Simulation summary

Sc3VO7 (space group C2221) | hybrid DFT (HSE06) | calculated electronic band gap: 2.90 eV
monoclinic Ti$_2$GeSi (space group P2$_1$/m) | DFT (r2SCAN) | EFG V$_{zz}$ (Ge): -5.39 ×10²¹ V/m² | Ge-site field-gradient asymmetry parameter: 0.98 | magnitude of e²qQ/h at the Ge site: 25.5 MHz | max. NQR freq. (Ge): 3.90 MHz | EFG V$_{zz}$ (Si): -1.31 ×10²¹ V/m² | Si-site field-gradient asymmetry parameter: 0.22